Calculated properties

Calculations on the (001) surface of marcasite-type RuSb2 (Pnnm) with PBE yield a workfunction of 4.31 eV.

With r²SCAN+rVV10, we obtain for the (101) surface plane of NbRhSb (Pnma) a workfunction of 4.23 eV.

Calculations on the (111) surface plane of PbO$_{2}$ (Fm$\bar{3}$m) with PBE yield a workfunction of 6.95 eV.

With r2SCAN, we obtain for the (0001) surface plane of TlHf$_{2}$TiS$_{6}$ (P$\bar{6}$2m) (alternative termination) a workfunction of 2.92 eV.

Calculations on the (010) surface plane of Ba$_{2}$CaAl$_{2}$Si$_{2}$ (Immm) with PBE yield a workfunction of 1.73 eV.

With r2SCAN, we obtain for the (10$\bar{1}$1) surface plane of Ac$_{3}$Mg$_{3}$Ni$_{2}$Zn (P$\bar{6}$2m) (nonmagnetic calculation) a workfunction of 3.00 eV.

With PBE, we obtain for the (111) surface plane of TiPt (Cmcm) a workfunction of 4.28 eV.

With r²SCAN+rVV10, we obtain for the (111) surface plane of VW (Cmmm) a workfunction of 4.96 eV.

With PBE, we obtain for the (001) surface plane of Ir$_{2}$GaB$_{2}$ (I4/mmm) a workfunction of 4.34 eV.

With PBE, we obtain for the (001) surface plane of ThIrSi (P4/nmm) a workfunction of 2.70 eV.

Calculations on the (111) surface plane of BaIr$_{2}$ (Fd$\bar{3}$m) with r2SCAN yield a workfunction of 1.78 eV.

With r2SCAN, we obtain for the (100) surface plane of LaRuGe$_{3}$ (I4mm) a workfunction of 4.02 eV.